Calculated properties

| formula | symmetry | system | theory | remark | result |
|---|---|---|---|---|---|
| amorphous In-Zn oxide (In:Zn = 5:1) | - | O atom (bonded to 4 In; 3.85 Å from the defect) at interstitial H (charge +1; as a hydroxyl; nearest metals Zn at 2.5 Å, In at 2.6 Å, In at 2.7 Å, In at 2.9 Å and In at 3.1 Å) | HSE06 on r²SCAN geometries | such values missed their lab check; a learned potential made the glass | ¹⁷O quadrupole coupling constant (C_Q) -1.95 MHz |
| one additional H atom incorporated in an amorphous Ru$_{37}$Ta$_{37}$N$_{26}$ matrix | - | in one cell, at the most stable site, with nearby atoms Ru 1.68, Ta 2.01, Ta 2.10 Å away | DFT-r2SCAN | a learned potential made the glass | Bader atomic charge q(H) -0.40 e; approx. partial volume V_H 1.4 Å^3; maximum host-atom displacement (Ta atom) 0.10 angstrom |
| partially F-exchanged Cl–Si(100)-(2×1), one Cl per dimer atom before 3.4 exchanges of Cl for F per nm² | - | one impact of a neutral 25 eV Ar atom, normal-incidence trajectory, lateral offset 1.55 Å from F (1.5 Å above top) and 1.89 Å from Si (at top), T = 0 K, evaluated when the force on the projectile is greatest | PBEsol on r²SCAN geometries | not checked against measurements; one trajectory, not a mean | P.E. w.r.t. the resting slab and a non-interacting projectile 11.86 eV |
| reaction Ti(N(CH3)2)3(Cp)* → Ti(cyclo[CCHCHCHCH])(N(CH3)2)3* + H* on Si-terminated C54-TiSi2(111) precovered with 8.8 Cl per nm² | - | 1.82 nm² surface supercell | harmonic transition-state theory on optB88-vdW//rev-vdW-DF2 | the same calculation in rev-vdW-DF2 missed its lab check on clean surfaces' barriers; the surface itself rearranges; counts from the reactant's rearranged layer; the top may be too high, as its layer is in a higher form than the reactant's; may include a further rebuilding of the surface; may be too fast, as any rise to the separated fragments isn't counted | log10(reaction probability per collision from the gas) at 300 °C, site blocking by the layer ignored -20.3 |
| zinc-blende boron monoarsenide | - | W$_{i}$, neutral, defect concentration 1 × 10²⁰ cm⁻³ | r²SCAN + T-matrix and Boltzmann transport | this method missed its lab check; rough, as a distortion around the defect is nearly unstable | lattice thermal conductivity reduction at 300 K 95 %; defect contribution to the thermal resistivity at 300 K 13 m K/kW |
| a shorted capacitor of polar (Pca21) Hf0.5Zr0.5O2 (001) between Ti-ended TiN(111) electrodes | - | 8 cation planes thick, ordered alloy, rock-salt TiN strained to fit the film, abrupt single-domain model, polarization counted from cubic fluorite, with W in place of the metal of the electrode's first plane at its top interface, polarized away from the top interface | PBEsol on r²SCAN+rVV10 geometries | not checked against measurements; the film became distorted at an interface; the reference film became distorted at an interface | ΔSBH_n (top interface, relative to unmodified) 0.34 eV |
| silicon nitride wet-etch step in which aqueous HF with H$_3$PO$_4$ breaks the Si-N bond of the model cluster Si(NH$_2$)(OH)$_2$-N(SiH$_3$)$_2$ | - | 3 additional explicit water molecules, 1 M preassociated etchant, associative pathway | r²SCAN-D4/SMD//B3LYP-D4 | this method missed its lab check; the change with temperature is unreliable; probably overstates the barrier, as another protonated group would leave first; ωB97M-V's Si-N barriers are far below those from measured etch rates | common logarithm of the transition-state theory (TST) rate per bond per second with 1 molar pre-associated etchant at 80 °C 9.6; common logarithm of the transition-state theory (TST) rate per bond per second with 1 molar pre-associated etchant at 160 °C 9.9 |
| amorphous 1:1:2 indium-gallium-zinc oxide | - | Ga atom (bonded to 4 O; 3.77 Å from the defect) at an O vacancy with one H 2.2 Å away (charge -1; as H on metal; the missing O was bonded to 2 Ga and 1 Zn; the metals nearest to the vacant site are Ga at 1.6 Å, Zn at 1.7 Å, Ga at 2.7 Å, Zn at 3.1 Å and Zn at 3.2 Å) | DFT-r2SCAN | such values missed their lab check; a learned potential made the glass; metals trap two of the electrons, and in HSE06 such forms are almost never as stable as charge +1; includes a lasting rearrangement of the glass | ⁷¹Ga quadrupolar coupling constant C_Q 29.4 MHz; quadrupolar asymmetry 0.21 |
| gaseous SnEtCl3 | - | name: trichloro(ethyl)tin | CCSD(T)//ωB97X-D3(BJ) | not checked against measurements | IP_vert 10.84 eV; ionization energy (adiabatic) 9.98 eV; electron affinity (vertical) 0.28 eV; EA_ad 1.68 eV; VDE of the anion 3.10 eV |
| α-cristobalite SiO$_2$(101) surface with 4.9 single silanol groups per nm² | - | gain peak (mostly the symmetric C-H stretch of CH3 bonded to C) in the infrared difference spectrum (after less before, reacting groups only, field normal to the surface, 20 cm-1 line width) of the step O-SiMe3* + [AlMe2(OiPr)]2 → O-Al2Me3(OiPr)2* + SiMe4 (earlier: SiMe3(NMe2) binds at O-H and loses NMe2 as HNMe2), 1.6 nm² supercell | r²SCAN+rVV10 | such values missed their lab check in r2SCAN+rVV10; the product may have lower forms | ω$_{harm}$ 3022 cm⁻¹ |
| zinc-blende GaSb | F-43m | S on Sb's site, charge +1, no free-carrier scattering, 1e20 defects/cm³ | PBEsol (partly with r²SCAN force constants) + T-matrix and Boltzmann transport | the same calculation in r2SCAN missed its lab check on dopants that give free carriers; the defect's scattering is probably a little low; the host's gap nearly or wholly closes in this functional | κ$_L$ at 200 K 31.3 W m-1 K-1; κ$_L$ at 400 K 16.0 W m-1 K-1; κ$_L$ at 600 K 10.2 W m-1 K-1 |
| polar orthorhombic (Pca21) Hf$_{0.5}$Zr$_{0.5}$O$_2$ with Gd on 12.5% of the cation sites and compensating vacancies on 3.12% of the O sites | - | Hf$_{14}$Zr$_{14}$Gd$_4$O$_{62}$ SQS supercell, one configuration, matched to the polar phase's (001) plane at -2% biaxial strain, own lowest-energy orientation | DFT-PBEsol | not checked against measurements | shortest edge length of the pseudo-cubic unit cell 4.979 angstrom; intermediate pseudocubic lattice constant 5.152 angstrom; max(a$_{pc}$, b$_{pc}$, c$_{pc}$) 5.298 angstrom |